First-principles data

optB88-vdW//rev-vdW-DF2 predicts that the cleavage of AlH(CH3)2* into Al(CH3)2* and H* on the (110) face of Al/Ni-terminated NiAl predosed with 2.4 acac per square nanometre (1.64 nm² cell, acac: acetylacetonate) (remark: the same calculation in rev-vdW-DF2 missed its lab check on clean surfaces' barriers; the clean surface's cell may differ in width) has a change in transition-state energy from the clean surface, with both energies relative to the gas of 0.04 eV.
HSE predicts that C_{O}–Ge_{Al} in alpha-aluminium oxide (charge 0, spin 1/2, about C1 symmetry, nucleus: O with 3 Al at 1.87 to 1.99 Å and 1 Ge at 2.03 Å, 2.76 Å from the atom with the most spin) has a smallest-magnitude principal value of the ¹⁷O hyperfine tensor of -3.53 MHz, an intermediate-magnitude principal value of the ¹⁷O hyperfine tensor of -3.79 MHz, a largest-magnitude principal value of the ¹⁷O hyperfine tensor of -14.1 MHz and a core contribution to the ¹⁷O Fermi contact term of 2.43 MHz.
r²SCAN gives a Ga atom (bonded to 4 O; 3.44 Å from the defect) at interstitial H (charge -1; as a hydroxyl; nearest metals Ga at 2.3 Å, Zn at 2.4 Å, In at 3.0 Å, Ga at 3.1 Å and In at 3.1 Å) in amorphous In-Ga-Zn-O (In:Ga:Zn = 1:1:2) (remark: such values missed their lab check; a learned potential made the glass; it may ionize in a larger cell; metals trap two of the electrons, and in HSE06 such forms are almost never as stable as charge +1) a C_Q (e²qQ/h) of ⁷¹Ga of 13.9 MHz and an asymmetry parameter of the nuclear quadrupole interaction of 0.88.
rev-vdW-DF2 gives the band of the Si-H stretch of SiH bonded to three Si (one mode per cell) at the reacting site before the step H* + H* → H2(g) (at neighbouring atoms of two dimers in one row (Si-H and Sn-H)) on H-terminated Si(001)-(2×1) (2.4 nm² per periodic cell) a mean bond distance of the stretching bonds of 1.505 angstrom.
RPBE ΔSCF on r2SCAN+rVV10 geometries gives a C atom (bonded to 3 H and C) of intact adsorbed acetic acid on bare Cu(100) surface (0.99 nm⁻² coverage) (remark: not checked against measurements; the hole is probably overscreened in this small cell; a charge-transfer final state, so the main line may lie higher) a C 1s binding energy shift with respect to C bound to 3 H and another C in gaseous AcOH (adsorbate-free surface's work function added) of -0.85 eV.
rev-vdW-DF2 gives the reaction N2H4* → 2 NH2* on Ru(10-15) precovered with 1.2 dmbd per nm² (1.69 nm² cell, dmbd: 2,3-dimethylbutadiene) (remark: not checked against measurements) a reaction energy at infinite separation of the adsorbed species of -2.55 eV.
HSE predicts that interstitial H in amorphous In-W oxide (In:W = 5:1) (mean over sites) (remark: a learned potential made the glass; not checked against measurements; in r2SCAN it would probably ionise first at some sites) has a lowest Eb, metal-bound H → OH, single hop, charge -1 of 1.00 eV and a lowest barrier for a single H hop between metal atoms, charge state -1 of 0.65 eV.
HISS predicts that B on Si's site next to interstitial Cu in α-quartz SiO2 (P3221) (net spin 0 μB at charge 0 and 1 μB at charge -1) (remark: one charge is never the lowest (negative U); such values missed their lab check) has a vertical defect-to-conduction-band transition energy, initial charge -1 of 4.10 eV and a vertical emission energy for radiative hole capture at charge state -1 of 4.87 eV.
RPBE//r2SCAN+rVV10 gives the reaction ZrH3* + F* + H2(g) → ZrH4* + HF(g) at a top Zr atom (originally bonded to 6 F) on glassy ZrF4 (1.39 nm² slab cell) (remark: not checked against measurements; one site of one small amorphous model) a ligand uptake energy (negative = exothermic) of 2.01 eV.
r2SCAN+rVV10 predicts that Hf0.5Zr0.5O2 with the monoclinic P21/c structure, Eu acceptors on 12.5% of the cation sublattice, O-site vacancies (3.12%) providing charge compensation (fully relaxed Hf14Zr14Eu4O62 supercell, one special quasi-random structure) has a mean qB(Eu) of 2.21 e, a mean qB(Hf) of 2.71 e, a mean qB(Zr) of 2.68 e and a mean qB(O) of -1.36 e.
LAK on r2SCAN geometries gives an O atom (bonded to 2 Ga and 1 Zn; 3.98 Å from the defect) at an O vacancy holding one H (charge -1; as H on metal; the missing O was bonded to 1 Ga and 3 Zn; nearest metals Zn at 1.7 Å, Ga at 1.7 Å, Zn at 1.8 Å, Zn at 2.1 Å and Zn at 3.7 Å) in amorphous oxide of Ga and Zn in the atomic ratio 1:1 (remark: such values missed their lab check; a learned potential made the glass; it may ionize in a larger cell; metals trap two of the electrons) an electric quadrupole coupling constant C_Q of the O-17 nucleus of 5.05 MHz.
HSE06 on r2SCAN geometries predicts that a Ga atom (bonded to 5 O at 1.88 to 1.97 Å) in amorphous oxide of In and Ga in the atomic ratio 1:5 (melt-quench model no. 5, without defects) (remark: such values missed their lab check; a learned potential made the glass) has a C_Q (e²qQ/h) of ⁷¹Ga of 17.4 MHz.
DD-PBE0 on HSE06 geometries predicts that Sn on Hf's site next to W on Hf's site in monoclinic HfO2 (P21/c) (charge +1, spin 1/2, about C1 symmetry, nucleus: Sn with 6 O at 2.02 to 2.17 Å, part of the defect, 3.65 Å from the atom with the most spin) (remark: the isotropic part lacks core polarization) has an isotropic ¹¹⁹Sn hyperfine coupling constant A_iso of -86.8 MHz and an anisotropic ¹¹⁹Sn hyperfine coupling constant b (A∥ = a + 2b) of -2.40 MHz.
HSE06 on r2SCAN+rVV10 geometries predicts that (Mg, Mo):HfO2, antipolar orthorhombic Pbca, Mg/(all cations) = 6.25%, Mo/(all cations) = 6.25% (fully relaxed Hf28Mg2Mo2O64 supercell, one special quasi-random structure) (remark: not checked against measurements) has a computed bandgap energy (counting any defect levels) of 3.2 eV.
HSEsol predicts that Li on Ga's site next to S on N's site in wurtzite GaN (P63mc) (in its lowest form at each charge) (remark: not checked against measurements) has a charge-state transition level (+1/0) referenced to the VBM of 0.32 eV, a pressure coefficient of the energy separation from the VBM up to the (+1/0) level of -4 meV/GPa and a ∂(E_CBM − ε(+1/0))/∂P of 41 meV/GPa.
TASK on r2SCAN+rVV10 geometries gives a zero-bias MIM junction of FE Hf0.5Zr0.5O2(001) (Pca2_1) with Mo(110) on both sides (8 cation planes thick, ordered alloy, bcc Mo strained to fit the film, abrupt single-domain model, polarization counted from cubic fluorite, with 1/2 O removed and 1/2 N added for each outermost cation at its top interface, polarized toward the top interface) (remark: not checked against measurements) an electric field across the film thickness (negative when opposing the polarisation) of -0.9 MV/cm.